Calculated properties

PBE predicts that Mg14SiBi (Amm2) (+1.5% biaxial strain in the (001) plane) has a unit cell dimension a of 10.37 Å, a b lattice parameter of 6.585 Å, a c of 10.85 Å, a volumetric mass density of 2.586 g/cm³, an average distance from each atom to its closest neighbor of 3.111 Å and a min. Mg–1NN distance of 3.051 Å.